First-principles data

Ca3WN3 (P63/m), (0001) surface, 12.5 Å film / PBEsol / WF: 2.79 eV
LaZn₃N₃ (P6₃/mmc), v_N⁰ center (3-fold site), vs. pure elements, 42 atoms/cell / PBEsol (remark: doubtful: the cell isn't fully relaxed) / defect formation energy: 2.55 eV
Zn₂STe (R3m), Sb_S center (site 1 of 2), sublattice concentration 1/8 / DD-r2SCANH (remark: doubtful) / total magnetic moment per cell: 0.000 μ_B / highest spin moment of any atom: 0.000 μ_B
InGa₂N₂As (Imm2) / MVS / D(E) averaged from about 0.4 eV below to about 0.4 eV above EF: 0.075 states/eV per atom
TaMo3S6Se2 (P-6m2), I substituting for Se, 1 in 8 / PBEsol+DMFT / maximum long-time d-shell magnetic moment in the paramagnetic phase: 0.048 μ_B / instantaneous d-shell moment (maximum over sites): 1.741 μ_B
Ta₃NbCo₈ (P4̄m2), v_Ta⁰ center (next to 12 Co and 4 Ta), supercell of 24 atoms / r²SCAN / mean radial displacement of the defect's first coordination shell (positive outward): -0.052 angstrom / maximum host-atom displacement: 0.187 angstrom
Zr₄NbN₄ (I4/m), Zrᵢ⁰ center, vs. pure elements, 36 atoms/cell / PBEsol / defect formation energy: 8.34 eV
double perovskite La₂FeCoO₆ (R3̄) / r2SCAN+rVV10 (remark: doubtful: it includes the strain energy of another functional's geometry) / ΔEf: -2.77 eV per atom
InMnGaF₆(112̄0) surface (P312), film thickness 5.4 Å / HSE06 / highest spin moment of any atom: 4.348 μ_B
SrCuCo₂F₈(010) surface (Cmmm), film thickness 7.2 Å / r²SCAN / ionization energy: 5.78 eV
ceria (CeO2) (Fm-3m), Pr substituting for Ce, 1 in 16 / SevenNet-0 (machine-learned potential) / substitutional energy: 1.85 eV
VMo₂ (Cmcm) / PET-MAD-S 1.6 (machine-learned potential) / lowest zone-centre optic mode frequency (negative when imaginary): 143.8 cm⁻¹
CdAlSbSe(112̄0) surface (R3m), film thickness 15.2 Å / r2SCAN+D4 / E_surf: 0.56 J/m²
TiNb₂CN₂(110) surface (I4/mmm), film thickness 6.5 Å / r²SCAN / E_surf: 1.64 J/m²
dolomite-type BaB₂SnO₆, vanadium-for-tin substitution, sublattice concentration 1/4 / TASK / total magnetic moment per cell: 0.995 μ_B / highest spin moment of any atom: 1.097 μ_B
BaPt₄Si₄(001) surface (I4/m), film thickness 4.6 Å / r²SCAN / WF: 4.85 eV
Sc₄Rh₂NiGa (R3̄m), Y_Sc center (next to 1 Ga, 3 Ni, 4 Rh and 6 Sc), sublattice concentration 1/16 / HSE06 / D(E) averaged from about 0.4 eV below to about 0.4 eV above EF: 0.448 states/eV per atom
silicon ditelluride (C2/c), Al_Si center, sublattice concentration 1/12 / r²SCAN / theoretical largest eigenvalue gap in the neighborhood of the Fermi level: 0.404 eV / theoretical electronic gap between occupied and empty levels: 0.000 eV
Ag₂PdF₄ (P2₁/c) / PBEsol / lowest zone-centre optic mode frequency (negative when imaginary): 54.91 cm⁻¹
ZnInAlTe₄ (I4̄) / HSE06 / theoretical largest eigenvalue gap in the neighborhood of the Fermi level: 1.926 eV / theoretical electronic gap between occupied and empty levels: 1.926 eV
Ta₂PtPd₄(100) surface (C2/m), film thickness 4.4 Å / LDA / WF: 4.60 eV
HfNi₂Si₂ (I4/mmm), Ga_Ni center, sublattice concentration 1/10 / PBEsol / D(E) averaged from about 0.4 eV below to about 0.4 eV above EF: 0.436 states/eV per atom
TaW₄Mo (P2₁/m), v_W⁰ center (next to 3 Mo and 5 W), supercell of 24 atoms / r2SCAN+SOC / D(E) averaged from about 0.4 eV below to about 0.4 eV above EF: 0.539 states/eV per atom
Rh₃P₂ (C222), Bi_P center, sublattice concentration 1/12 / r²SCAN / substitutional energy: 1.72 eV